DFT results

* bare θ-TaN(0001), ending in Ta, surface Ta atom (bonded to 3 N, and to Cl and Hf of the adsorbate; 0.1 Å above the adsorbate-free surface's top heavy atom) beside reacted HfCl4 (split into Cl2Hf (on Ta) and 2 × Cl (on Ta)), adsorbate coverage of 1.12 per nm²: r2SCAN+rVV10 (remark: the surface is metastable, as it has a lower form; other products may be lower) shortest Ta–N bond length 2.28 Å, longest Ta–N bond length 2.29 Å, d(Ta–Cl_ads) 2.70 Å, d(Ta–Hf_ads) 3.18 Å